## ZnYAsO [R$\bar{3}$m, no. 166]
MACE-MPA-0 (machine-learned potential) results
volume per atom: 17.9 Å^3/atom

## In5AlP4Bi2 [P3m1]
PBEsol results
remark: without LO-TO splitting
ω$_{max}$(Γ): 399 cm^-1

## Na4Be4AsP3 [I4mm], at 9 GPa
r²SCAN results
static dielectric constant ε$_{0}$: 10.3

## NbWSSe3 [P3m1]
r2SCAN+rVV10 results
electronic density of states near the Fermi level (within about 0.2 eV): 0.447 states/eV per atom

## BiPbCsI$_{6}$ [P312, no. 149]
PBEsol results
ΔE$_{f}$: -0.95 eV/atom

## orthorhombic lead difluoride
PBEsol results
S-wave velocity of the polycrystalline material: 1.345 km s⁻¹
elastic-constant Debye temperature T$_{D}$: 180.0 K
experiment: PbF2 (fluorite, Fm-3m): transverse speed of sound 1.717 km/s (single crystal, 300 K, Hill average of single-crystal constants, ultrasonic pulse), Debye temperature 218.8 K (single crystal, 298 K, from elastic constants, from Hill average velocities, resonance)

## PtRhMo$_{2}$ [Pmmm, no. 47]
HISS results
calculated band gap: 0.00 eV

## In2AlNAs2 [P3m1]
PET-MAD-S 1.6 (machine-learned potential) results
volume per atom: 21.8 Å^3/atom

## rock-salt PbTe [Fm-3m]
PET-OMAD-S (machine-learned potential) results
incompressibility: 40 GPa
experiment: bulk modulus 38.9 GPa (6-coordinated)

## Zn$_{5}$Au [P$\bar{6}$2m, no. 189], pressurized to 7.5 GPa
HSE06 results
min. optical phonon freq. at Γ (imag. as negative): 100.3 cm^-1

## Ga$_{3}$Zn$_{2}$La [P6/mmm, no. 191]
r²SCAN results
electronic density of states near the Fermi level (within about 0.2 eV): 0.386 states/eV per atom
direction-averaged ω$_{p}$: 6.213 eV
free-carrier plasma energy in the ab plane: 6.329 eV
bare c-axis plasma frequency ω$_{p}$,c: 5.973 eV
direction-averaged resistivity scaling figure of merit (ρ$_{0λ}$): 11.85 10⁻¹⁶ Ω m²
ρ$_{0λ}$ within the basal plane: 11.49 10⁻¹⁶ Ω m²

## CdPb$_{3}$Se$_{3}$Te [R3m, no. 160]
GFN1-xTB (tight binding) results
min. optical phonon freq. at Γ (imag. as negative): 45.33 cm^-1